Simulation summary

| formula | case | functional | remark | core-level Ru 3d5/2 binding-energy shift (relative to the substrate's own line) [eV] | initial-state part of the Ru 3d5/2 shift (relative to the substrate's own line) [eV] | final-state (screening) part of the Ru 3d5/2 shift (relative to the substrate's own line) [eV] |
|---|---|---|---|---|---|---|
| pristine RuAl (110) facet | surface Ru atom (bonded to 6 Al and 4 Ru, and to O and N of the adsorbate; 0.1 Å above the adsorbate-free surface's top heavy atom) beside intact adsorbed Co(CO)3(NO), adsorption density 1.00 nm⁻² | r²SCAN ΔSCF on r²SCAN+rVV10 geometries | its lab check passed, but had no case like this; at best metastable, as a reacted form is lower | 0.46 | 0.57 | -0.11 |